First-principles data

compound  case  functional  total spin population on the La atoms [electrons]  total spin population on the N atoms [electrons]  total spin population on the O atoms [electrons]
A-lanthanum oxide  vacancy–N defect pair (V_{La}–N_{O}), charge +1, spin 1/2, on the O site with 4 La at a mean 2.39 Å, about C1 symmetry  hybrid DFT (HSE06)  0.02  0.66  0.32